First-principles data

HSE06 predicts that the MgPd2Cu (110) surface (space group Fm-3m) (10.7 Å thin film) (remark: doubtful: it includes the strain energy of another functional's geometry) has a surface energy per unit area of 1.31 J/m^2.